First-principles data

CaZnO2 [Cmmm, orthorhombic]
functional: MACE-MPA-0 (machine-learned potential)
highest zone-centre vibration of the computed cell: 524.6 cm⁻¹

zinc-blende CdSe [F-43m, cubic]
functional: DFT-LDA
highest zone-centre vibration of the computed cell: 192.6 cm⁻¹

Ge2Sb2SeSTe3 [Cm, monoclinic]
functional: PET-MAD-S 1.6 (machine-learned potential)
highest zone-centre vibration of the computed cell: 250.1 cm⁻¹

zinc-blende CdTe
functional: PET-OMAD-S (machine-learned potential)
highest zone-centre vibration of the computed cell: 148.1 cm⁻¹

chalcopyrite CdSiAs2 [I-42d, tetragonal]
functional: GGA-PBEsol
highest zone-centre vibration of the computed cell: 380.3 cm⁻¹

GaSc2AlB2N6 [Cm, monoclinic]
functional: PET-OMAD-S+D3(BJ) (machine-learned potential)
highest zone-centre vibration of the computed cell: 1076 cm⁻¹

rock-salt SnS
functional: r²SCAN
highest zone-centre vibration of the computed cell: 102.8 cm⁻¹

Rb2ClF [P4/mmm, tetragonal]
functional: GGA-PBEsol
highest zone-centre vibration of the computed cell: 173.7 cm⁻¹